At the r²SCAN level, a Si dangling bond (backed by two C and one O) near the interface of SiO2 on 3C-SiC(001) (0.8 Å into the 3C-SiC from interface 2) (remark: one site in one model; the same calculation in HSE06 failed its lab check) shows a transition level above valence band of 3C-SiC (+1/0) of 1.43 eV.